Calculated properties

- the reaction Ir(EtCp)(chd)* → Ir(cyclo[C(CHCH3)CHCHCHCH])(chd)* + H* on Ir(211) precovered with 7.7 CO per nm², 1.82 nm² cell, chd: 1,3-cyclohexadiene: harmonic transition-state theory on r2SCAN+rVV10//rev-vdW-DF2 (remark: the same calculation in rev-vdW-DF2 missed its lab check on clean surfaces' barriers; the barrier may be far too high, as the path may not begin at the reactant's lowest pose; may be too fast, as any rise to the separated fragments isn't counted) common logarithm of the reaction probability per surface collision from the gas phase at 300 °C, layer blocking not included 0.0
- *MoO$_{2}$Br$_{2}$ → *MoOBr$_{2}$ + *O on NH*-precovered Mo(321), 12.6 NH* nm⁻², simulation cell of 1.11 nm² in the surface plane: harmonic transition-state theory on rev-vdW-DF2 (remark: this method missed its lab check on clean surfaces' barriers; the barrier may be far too high, as the top wasn't joined to the reactant; no saddle, as the path falls straight to the products; may be too fast, as any rise to the separated fragments isn't counted) common logarithm of the reaction probability per surface collision from the gas phase at 300 °C, layer blocking not included 0.0
- Ru(acac)3* ⟶ Ru(CH$_{3}$C(O)CHC(CH$_{2}$)O)(acac)2* + H* over Ru(0001) at a precoverage of 5.7 NH nm⁻², 1.59 nm² cell, acac: acetylacetonate: harmonic transition-state theory on RPBE//rev-vdW-DF2 (remark: any barrier to entering the layer is left out; may be too fast, as any rise to the separated fragments isn't counted) common logarithm of the reaction probability per surface collision from the gas phase at 300 °C, layer blocking not included -32.7
- reaction Ru(acac)2(CO)2* → Ru(acac)(CO)2* + acac* on Al-terminated RuAl(100) precovered with 1.9 acac per nm², 1.61 nm² cell, acac: acetylacetonate: harmonic transition-state theory on optB88-vdW//rev-vdW-DF2 (remark: the same calculation in rev-vdW-DF2 missed its lab check on clean surfaces' barriers; the barrier may be far too high, as the path may not begin at the reactant's lowest pose; any barrier to entering the layer is left out; may be too fast, as any rise to the separated fragments isn't counted) common logarithm of the reaction probability per surface collision from the gas phase at 300 °C, layer blocking not included 0.0
- transfer of one hydrogen atom from CH$_{3}$OH* to the surface, leaving CH$_{3}$O*, on Rh(211) initially covered with 1.7 EtCp groups/nm², simulation cell of 1.78 nm² in the surface plane: harmonic transition-state theory on r2SCAN+rVV10//rev-vdW-DF2 (remark: the same calculation in rev-vdW-DF2 missed its lab check on clean surfaces' barriers; any barrier to entering the layer is left out; the slab's lower magnetic state isn't used) common logarithm of the reaction probability per surface collision from the gas phase at 300 °C, layer blocking not included -0.1
- elementary step Al(C$_{2}$H$_{5}$)$_{3}$* ⟶ Al(C$_{2}$H$_{5}$)$_{2}$* + C$_{2}$H$_{5}$* on Al$_{3}$Ti(110) (Al termination) precovered with 2.9 N(CH$_{3}$)$_{2}$/nm², simulation cell of 1.4 nm² in the surface plane: harmonic transition-state theory on r2SCAN+rVV10//rev-vdW-DF2 (remark: the same calculation in rev-vdW-DF2 missed its lab check on clean surfaces' barriers; any barrier to entering the layer is left out; may be too fast, as any rise to the separated fragments isn't counted) common logarithm of the reaction probability per surface collision from the gas phase at 300 °C, layer blocking not included -3.2